Computed values

At the LDA level, a two-dimensional (2D) nanosheet of VSn2PtS8 (+1.6% biaxial strain in its plane) shows a net magnetic moment μ of 0.08 μ_B/atom.

At the PET-OMat-S (machine-learned potential) level, Ag2NiSn (space group #225) shows an enthalpy of formation of 0.15 eV per atom.

According to GGA-PBE, SnPbGe2 (space group #115) (+0.75% uniaxial strain along [100]) has an atomic volume of 31.8 A^3/atom.

According to HSE06@PBE, TaNbO5 (space group I4mm) has a calculated E_g of 3.17 eV.

At the EAM (force field) level, NiTi3 (space group #166) shows an atomic volume of 16.2 A^3/atom.

At the MACE-MPA-0 (machine-learned potential) level, CuAlO2 (space group P3m1) shows an elastic stiffness constant C44 of 24.69 GPa.

According to GGA-PBEsol, Ru7Co (space group #229) has a calculated E_g of 0.00 eV.

At the GGA-PBE level, Sc8InGaAl2N12 (space group P-1) (-4.5% biaxial strain in the (001) plane, other dimensions held) shows a lowest zone-centre optic mode frequency (negative when imaginary) of 146.6 cm-1.

At the PET-OMat-S (machine-learned potential) level, Ga3Al2InSb6 (space group Cm) (+0.8% uniaxial strain along [100]) shows an atomic volume of 25.0 A^3/atom.

At the r²SCAN level, a two-dimensional (2D) nanosheet of ordered Hf0.75Ti0.25S2 (-1% biaxial strain in its plane) shows a calculated E_g of 0.88 eV.

At the GGA-PBEsol level, KCdF3 (space group #221) (on the lattice of KZnF3) shows a VRH Poisson's ratio of 0.423.

According to rigid-ion Morse (force field), Li2SiO3 (space group #36) (-3.6% biaxial strain in the (001) plane) has a strain energy per atom of 15.07 meV/atom and a half-trace of the in-plane stress tensor (compression negative) of -7.160 GPa.

At the SevenNet-0 (machine-learned potential) level, Co4GeSi3 (space group R3) (+0.75% biaxial strain in the (0001) plane) shows an atomic volume of 11.3 A^3/atom.

According to r2SCAN+SOC, NbW2SiGe5 (space group #8) (remark: doubtful: it includes the strain energy of another functional's geometry) has an enthalpy of formation of -0.04 eV per atom.

According to GGA-PBE, Cu3TeS3Cl (space group R3m) (+0.5% biaxial strain in the (11-20) plane) (remark: doubtful) has a hole eff. mass (directional harmonic avg.) of 0.954 m_0.

At the PET-OMat-S (machine-learned potential) level, RbCu4S3 (space group #123) shows an atomic volume of 18.3 A^3/atom.